Simulation summary

Task: estimate the r²SCAN result for Be2PtRh (space group P4/mmm).
Answer: magnetic moment 0.00 μB/atom